Zn2Mo3O8 [P63mc] was studied in r²SCAN, where its fixed-lattice dE_VBM/dT at 300 K equals 0.54 meV/K, its zero-point shift ΔE_VBM without lattice expansion equals 334 meV and its valence band edge shift at 300 K (fixed lattice) equals 417 meV.
Within r²SCAN, ZnCaSrAs₂ [Cmc2₁] is found to have a temperature coefficient of the conduction band edge at 300 K (fixed lattice) of -0.12 meV/K, a conduction band edge shift due to zero-point motion in a fixed cell of -28 meV and a conduction band edge shift at 300 K (fixed lattice) of -53 meV.
rhombohedral barium titanate was studied in r²SCAN, where its temperature coefficient of the conduction band edge at 300 K (fixed lattice) equals -0.25 meV/K, its conduction band edge shift due to zero-point motion in a fixed cell equals -226 meV and its conduction band edge shift at 300 K (fixed lattice) equals -268 meV.
Within r²SCAN, AgInP2Se6 [P-31c] is found to have a temperature coefficient of the conduction band edge at 300 K (fixed lattice) of -0.22 meV/K, a conduction band edge shift due to zero-point motion in a fixed cell of -35 meV and a conduction band edge shift at 300 K (fixed lattice) of -84 meV.
Within r²SCAN, CdMg₂SeS₂ [Cmc2₁] is found to have a fixed-lattice dE_VBM/dT at 300 K of 0.52 meV/K, a zero-point shift ΔE_VBM without lattice expansion of 95 meV and a valence band edge shift at 300 K (fixed lattice) of 200 meV.
Within r²SCAN, AuGeAs [C2] is found to have a fixed-lattice dE_VBM/dT at 300 K of 0.15 meV/K, a zero-point shift ΔE_VBM without lattice expansion of 16 meV and a valence band edge shift at 300 K (fixed lattice) of 49 meV.
zinc-blende BP [F-43m] was studied in r²SCAN, where its fixed-lattice dE_VBM/dT at 300 K equals 0.07 meV/K, its zero-point shift ΔE_VBM without lattice expansion equals 61 meV and its valence band edge shift at 300 K (fixed lattice) equals 71 meV.
zircon-type ScPO4 [I41/amd] was studied in r²SCAN, where its fixed-lattice dE_VBM/dT at 300 K equals 0.30 meV/K, its zero-point shift ΔE_VBM without lattice expansion equals 333 meV and its valence band edge shift at 300 K (fixed lattice) equals 373 meV.
h-gallium telluride was studied in r²SCAN, where its temperature coefficient of the conduction band edge at 300 K (fixed lattice) equals -0.23 meV/K, its conduction band edge shift due to zero-point motion in a fixed cell equals -18 meV and its conduction band edge shift at 300 K (fixed lattice) equals -74 meV.
Within r²SCAN, dolomite CaMg(CO3)2 [R-3] is found to have a fixed-lattice dE_VBM/dT at 300 K of 0.66 meV/K, a zero-point shift ΔE_VBM without lattice expansion of 628 meV and a valence band edge shift at 300 K (fixed lattice) of 738 meV.
Within r²SCAN, AgCuCdSiTe4 [I-4] is found to have a temperature coefficient of the conduction band edge at 300 K (fixed lattice) of -0.14 meV/K, a conduction band edge shift due to zero-point motion in a fixed cell of -16 meV and a conduction band edge shift at 300 K (fixed lattice) of -48 meV.
Within r²SCAN, Ca₂NF (calcium nitride fluoride) [Fd3̄m] is found to have a fixed-lattice dE_VBM/dT at 300 K of 0.42 meV/K, a zero-point shift ΔE_VBM without lattice expansion of 306 meV and a valence band edge shift at 300 K (fixed lattice) of 379 meV.